{"compound": "cubic BN", "space_group": "F-43m", "system": "Co on the B site, charge -1, spin 3/2, about Td symmetry, nucleus: B with 4 N at 1.50 to 1.58 Å, 2.59 Å from the atom with the most spin, mean of 12 alike", "method": "PBEsol on HSE06 geometries", "isotropic ¹¹B hyperfine coupling a [MHz]": 0.42, "axial ¹¹B hyperfine coupling b (A∥ = a + 2b) [MHz]": 1.12, "quadrupole coupling eQVzz/h of ¹¹B [MHz]": -0.56, "net spin on the atom (in its Voronoi cell) [electrons]": 0.012}
{"compound": "GaN", "system": "B on the Ga site adjacent to Mn on the Ga site, charge -1, spin 5/2, about C1 symmetry, nucleus: B with 4 N at 1.58 to 1.70 Å, part of the defect, 3.13 Å from the atom with the most spin", "method": "hybrid DFT (HSE06)", "remark": "in a test radical the isotropic part was over 25% off the all-electron value", "isotropic ¹¹B hyperfine coupling a [MHz]": 1.87, "axial ¹¹B hyperfine coupling b (A∥ = a + 2b) [MHz]": 0.81}
{"compound": "AlN", "system": "B on the Al site adjacent to the N self-interstitial, charge +1, spin 1, about Cs symmetry, nucleus: B with 4 N at 1.61 to 1.63 Å, part of the defect, 1.62 Å from the atom with the most spin", "method": "hybrid DFT (HSE06)", "remark": "the ground state is unsure; in a test radical the isotropic part was over 25% off the all-electron value", "isotropic ¹¹B hyperfine coupling a [MHz]": 12.6, "axial ¹¹B hyperfine coupling b (A∥ = a + 2b) [MHz]": 4.98}